Task: estimate the r2SCAN meta-GGA result for a Ga atom (bonded to 4 O; 3.84 Å from the defect) at an O vacancy with one H 2.9 Å away (charge -1; as H on metal; the missing O was bonded to 1 In, 1 Ga and 2 Zn; the metals nearest to the vacant site are Ga at 1.7 Å, In at 1.9 Å, Zn at 2.2 Å, Zn at 2.3 Å and In at 3.6 Å) in amorphous oxide with a metal composition of In:Ga:Zn = 3:2:1 (remark: not checked against measurements; a learned potential made the glass; it may ionize in a larger cell; metals trap two of the electrons, and in HSE06 such forms are almost never as stable as charge +1; without the cell's charged background, about 0.2 eV higher per unit of positive charge; with the core hole its sign may differ).
Answer: Ga 1s BE shift (initial state only) vs. mean Ga BE of the defect-free film -0.17 eV and initial-state chemical shift of the Ga 1s XPS binding energy from the same atom's defect-free value 0.03 eV

Task: estimate the r2SCAN meta-GGA result for a Ga atom (bonded to 4 O; 3.77 Å from the defect) at interstitial H (charge -1; as H on metal; nearest metals Ga at 1.5 Å, Ga at 2.3 Å, Ga at 2.9 Å, Ga at 3.3 Å and In at 3.4 Å) in amorphous InGaO_x (In/Ga = 1/5) (remark: not checked against measurements; a learned potential made the glass; usually not the lowest form at this charge; without the cell's charged background, about 0.2 eV higher per unit of positive charge; with the core hole its sign may differ).
Answer: Ga 1s BE shift (initial state only) vs. mean Ga BE of the defect-free film 0.48 eV and initial-state chemical shift of the Ga 1s XPS binding energy from the same atom's defect-free value 0.11 eV

Task: estimate the r2SCAN meta-GGA result for a Ga atom (neighbours O at 1.87, 1.96, 1.97 and 2.00 Å; H at 1.70 Å; nearest metal Ga at 3.04 Å; 1.7 Å from the defect) at an O vacancy holding one H (charge -1; as H on metal; the missing O was bonded to 3 In and 1 Ga; nearest metals Ga at 1.8 Å, In at 2.2 Å, In at 2.4 Å, In at 2.7 Å and Ga at 2.8 Å) in amorphous In-Ga oxide (In:Ga = 1:2) (remark: not checked against measurements; a learned potential made the glass; metals trap two of the electrons, and in HSE06 such forms are almost never as stable as charge +1; includes a lasting rearrangement of the glass; without the cell's charged background, about 0.2 eV higher per unit of positive charge; with the core hole its sign may differ).
Answer: Ga 1s BE shift (initial state only) vs. mean Ga BE of the defect-free film 0.56 eV and initial-state chemical shift of the Ga 1s XPS binding energy from the same atom's defect-free value 0.25 eV

Q: What does r2SCAN meta-GGA give for a Ga atom (neighbours O at 1.84, 1.86 and 1.89 Å; H at 1.56 Å; nearest metal Ga at 2.78 Å; 1.56 Å from the defect) at an O vacancy holding one H (charge -1; as H on metal; the missing O was bonded to 3 Ga; nearest metals Ga at 1.2 Å, Ga at 1.8 Å, Ga at 2.8 Å, Ga at 2.9 Å and Zn at 3.5 Å) in amorphous GaZnO_x (Ga/Zn = 2/1) (remark: not checked against measurements; a learned potential made the glass; metals trap two of the electrons; without the cell's charged background, about 0.2 eV higher per unit of positive charge; with the core hole its sign may differ)?
A: The Ga 1s BE shift (initial state only) vs. mean Ga BE of the defect-free film is -0.22 eV and the initial-state chemical shift of the Ga 1s XPS binding energy from the same atom's defect-free value is -0.33 eV.

Task: estimate the r2SCAN meta-GGA result for a Ga atom (bonded to 5 O; to 4 O without the defect; 2.70 Å from the defect) at interstitial H (charge -1; as a hydroxyl; nearest metals Zn at 2.4 Å, Ga at 2.4 Å, Ga at 2.4 Å, Ga at 2.5 Å and Ga at 2.7 Å) in amorphous oxide with a metal composition of In:Ga:Zn = 1:4:1 (remark: not checked against measurements; a learned potential made the glass; metals trap two of the electrons, and in HSE06 such forms are almost never as stable as charge +1; includes a lasting rearrangement of the glass; without the cell's charged background, about 0.2 eV higher per unit of positive charge; with the core hole its sign may differ).
Answer: Ga 1s BE shift (initial state only) vs. mean Ga BE of the defect-free film -0.17 eV and initial-state chemical shift of the Ga 1s XPS binding energy from the same atom's defect-free value -0.32 eV

Q: What does r2SCAN meta-GGA give for a Ga atom (bonded to 5 O; 3.55 Å from the defect) at an O vacancy (charge +2; the missing O was bonded to 3 Ga; nearest metals Ga at 1.8 Å, Ga at 2.0 Å, Ga at 2.4 Å, Ga at 3.2 Å and Ga at 3.2 Å) in amorphous GaZnO_x (Ga/Zn = 5/1) (remark: not checked against measurements; a learned potential made the glass; without the cell's charged background, about 0.2 eV higher per unit of positive charge; with the core hole its sign may differ)?
A: The Ga 1s BE shift (initial state only) vs. mean Ga BE of the defect-free film is 0.11 eV and the initial-state chemical shift of the Ga 1s XPS binding energy from the same atom's defect-free value is 0.01 eV.

Q: What does r2SCAN meta-GGA give for a Ga atom (bonded to 4 O; 3.11 Å from the defect) at interstitial H (charge -1; as H on metal; nearest metals Zn at 1.6 Å, Zn at 1.8 Å, Ga at 3.1 Å, Ga at 3.2 Å and Zn at 3.3 Å) in amorphous GaZnO_x (Ga/Zn = 1/1) (remark: not checked against measurements; a learned potential made the glass; usually not the lowest form at this charge; without the cell's charged background, about 0.2 eV higher per unit of positive charge; with the core hole its sign may differ)?
A: The Ga 1s BE shift (initial state only) vs. mean Ga BE of the defect-free film is -0.22 eV and the initial-state chemical shift of the Ga 1s XPS binding energy from the same atom's defect-free value is 0.07 eV.

Task: estimate the r2SCAN meta-GGA result for a Ga atom (bonded to 4 O; 2.48 Å from the defect) at interstitial H (charge -1; as a hydroxyl; nearest metals Ga at 2.4 Å, Ga at 2.5 Å, Ga at 2.6 Å, Ga at 2.6 Å and Ga at 2.9 Å) in Ga2O3 in the amorphous state (remark: not checked against measurements; a learned potential made the glass; metals trap two of the electrons; includes a lasting rearrangement of the glass; without the cell's charged background, about 0.2 eV higher per unit of positive charge; with the core hole its sign may differ).
Answer: Ga 1s BE shift (initial state only) vs. mean Ga BE of the defect-free film -0.31 eV and initial-state chemical shift of the Ga 1s XPS binding energy from the same atom's defect-free value -0.06 eV